Calculated properties

gaseous CH2=CHCN, name: acrylonitrile by r2SCAN-D4//ωB97X-D3(BJ) (remark: this method's mean absolute error is over its lab check's limit; more diffuse functions might bind the anion more; the ion is at best metastable; a dipole-bound anion wouldn't show in this basis) -> AEA 0.20 eV
gaseous Zr(OMe)3(SMe), name: (methanethiolato)trimethoxozirconium by PBE0-D3(BJ)//ωB97X-D3(BJ) (remark: not checked against measurements; the ion is at best metastable; a dipole-bound anion wouldn't show in this basis) -> AEA -0.09 eV
gaseous Ti(NMe2)(OH)2, name: (dimethylamido)dihydroxotitanium by CCSD(T)//ωB97X-D3(BJ) (remark: not checked against measurements; a ground state's spin is unsure) -> AEA 0.20 eV, VDE of the anion 0.74 eV
gaseous CF3C≡CF, name: tetrafluoropropyne by PBE0-D3(BJ)//ωB97X-D3(BJ) (remark: this method's mean absolute error is over its lab check's limit) -> AEA 0.86 eV
gaseous SiHFCl, name: chlorofluorosilyl radical by PBE0-D3(BJ)//ωB97X-D3(BJ) (remark: this method's mean absolute error is over its lab check's limit) -> AEA 1.95 eV
gaseous WF4(NEtMe), name: (ethylmethylamido)tetrafluorotungsten by ωB97M-V//ωB97X-D3(BJ) (remark: not checked against measurements) -> AEA 1.51 eV
gaseous RuCpH, name: (cyclopentadienyl)hydridoruthenium by PBE0-D3(BJ)//ωB97X-D3(BJ) (remark: not checked against measurements; a ground state's spin is unsure) -> AEA 0.55 eV, VDE of the anion 0.75 eV
gaseous CoBr, name: cobalt monobromide by CCSD(T)//ωB97X-D3(BJ) (remark: not checked against measurements; a ground state's spin is unsure) -> AEA 1.51 eV, VDE of the anion 1.68 eV
gaseous MoCp2(OH)2, name: bis(cyclopentadienyl)dihydroxomolybdenum by PBE0-D3(BJ)//ωB97X-D3(BJ) (remark: not checked against measurements; a ground state's spin is unsure) -> AEA (anion rearranges) 0.71 eV, VDE (rearranged anion) 2.04 eV
gaseous AlMe2(NH2), name: amidodimethylaluminium by ωB97M-V//ωB97X-D3(BJ) (remark: not checked against measurements; more diffuse functions might bind the anion more; the ion is at best metastable) -> AEA -0.41 eV, VDE of the anion 0.16 eV
gaseous NiBr, name: nickel monobromide by B2GP-PLYP-D3(BJ)//ωB97X-D3(BJ) (remark: not checked against measurements; the double hybrid and the other functionals disagree; a ground state's spin is unsure; an electronic state is unsure) -> AEA 0.62 eV
gaseous Si(tBu)F3, name: (tert-butyl)trifluorosilane by B2GP-PLYP-D3(BJ)//ωB97X-D3(BJ) (remark: the ion is at best metastable; a dipole-bound anion wouldn't show in this basis) -> AEA -0.93 eV
gaseous CF3CHFCHF2, name: 1,1,1,2,3,3-hexafluoropropane by CCSD(T)//ωB97X-D3(BJ) (remark: not checked against measurements) -> adiabatic EA with a considerably stretched optimized anion -0.04 eV, vertical detachment energy of the anion (strongly elongated geometry) 3.04 eV
gaseous Al(iPr)3, name: triisopropylaluminium by ωB97M-V//ωB97X-D3(BJ) (remark: not checked against measurements) -> AEA 0.11 eV, VDE of the anion 0.77 eV
gaseous SiF3(OSiMe3), name: trifluoro(trimethylsiloxy)silane by r2SCAN-D4//ωB97X-D3(BJ) (remark: not checked against measurements; the ion is at best metastable; a dipole-bound anion wouldn't show in this basis) -> AEA -0.51 eV
gaseous WOI, name: iodooxotungsten by CCSD(T)//ωB97X-D3(BJ) (remark: not checked against measurements; a ground state's spin is unsure) -> AEA 1.93 eV
gaseous (SiMe2OMe)2O, name: 1,3-dimethoxytetramethyldisiloxane by B2GP-PLYP-D3(BJ)//ωB97X-D3(BJ) (remark: not checked against measurements; the ion is at best metastable) -> adiabatic EA (anion relaxes to weakly associated fragments) -0.34 eV, vertical detachment energy of the anion (weakly bound fragments) 4.26 eV
gaseous [AlH3]2, name: aluminium trihydride dimer by B2GP-PLYP-D3(BJ)//ωB97X-D3(BJ) (remark: not checked against measurements) -> AEA (anion rearranges) 0.35 eV, VDE (rearranged anion) 2.25 eV
gaseous Al(nBu)Cl2, name: butyldichloroaluminium by PBE0-D3(BJ)//ωB97X-D3(BJ) (remark: not checked against measurements) -> AEA 0.84 eV, VDE of the anion 1.98 eV
gaseous Ga(SMe)2, name: bis(methanethiolato)gallium by ωB97M-V//ωB97X-D3(BJ) (remark: not checked against measurements) -> AEA 2.27 eV
gaseous ZrI3, name: zirconium triiodide by PBE0-D3(BJ)//ωB97X-D3(BJ) (remark: not checked against measurements; a ground state's spin is unsure) -> AEA 1.82 eV
gaseous PCl(OEt), name: chloro(ethoxo)phosphorus by ωB97M-V//ωB97X-D3(BJ) (remark: not checked against measurements) -> AEA 1.11 eV
gaseous CH2NH2, name: aminomethyl radical by ωB97M-V//ωB97X-D3(BJ) (remark: the ion is at best metastable) -> AEA -0.55 eV
gaseous GaHEt2, name: diethylhydridogallium by PBE0-D3(BJ)//ωB97X-D3(BJ) (remark: not checked against measurements; the ion is at best metastable) -> AEA 0.06 eV, VDE of the anion 0.76 eV
gaseous Ni(CO)4, name: tetracarbonylnickel by B2GP-PLYP-D3(BJ)//ωB97X-D3(BJ) (remark: not checked against measurements; spin-contaminated; the ion is at best metastable) -> AEA -0.46 eV, VDE of the anion 0.60 eV
gaseous BMeBr2, name: dibromo(methyl)borane by ωB97M-V//ωB97X-D3(BJ) (remark: not checked against measurements) -> AEA 0.27 eV, VDE of the anion 1.33 eV
gaseous SnMe3(Me-amd), name: (N,N'-dimethylacetamidinato)trimethyltin by B2GP-PLYP-D3(BJ)//ωB97X-D3(BJ) (remark: not checked against measurements; the ion is at best metastable) -> AEA (anion rearranges) -0.44 eV, VDE (rearranged anion) 1.44 eV
gaseous SiH3(StBu), name: (tert-butanethiolato)silane by PBE0-D3(BJ)//ωB97X-D3(BJ) (remark: not checked against measurements; the ion is at best metastable) -> AEA -0.47 eV, VDE of the anion 1.13 eV
gaseous SiH2Cl2, name: dichlorosilane (DCS) by PBE0-D3(BJ)//ωB97X-D3(BJ) (remark: this method's mean absolute error is over its lab check's limit) -> AEA 0.41 eV
gaseous AlHMe2, name: hydridodimethylaluminium (DMAH) by CCSD(T)//ωB97X-D3(BJ) (remark: not checked against measurements; the ion is at best metastable) -> AEA 0.04 eV, VDE of the anion 0.70 eV
gaseous BH(NH3), name: amminehydridoboron by r2SCAN-D4//ωB97X-D3(BJ) (remark: not checked against measurements; a ground state's spin is unsure; the ion is at best metastable; a dipole-bound anion wouldn't show in this basis) -> adiabatic EA (anion relaxes to weakly associated fragments) -0.28 eV
gaseous AlMeBr2, name: dibromo(methyl)aluminium by r2SCAN-D4//ωB97X-D3(BJ) (remark: not checked against measurements) -> AEA 1.10 eV, VDE of the anion 2.15 eV